DFT results

optB88-vdW//rev-vdW-DF2 run on dissociation of adsorbed BHF₂ into adsorbed BF₂ and H on Mo(110) (remark: the same calculation in rev-vdW-DF2 missed its lab check) finished: energy barrier for the surface reaction from the adsorbed initial state = 0.20 eV, E_TS relative to the gas-phase reactant = -0.92 eV
optB88-vdW//rev-vdW-DF2 run on dissociation of adsorbed CH₂NH₂ into adsorbed CH₂NH and H on Ru(0001) (remark: the same calculation in rev-vdW-DF2 missed its lab check) finished: energy barrier for the surface reaction from the adsorbed initial state = 1.09 eV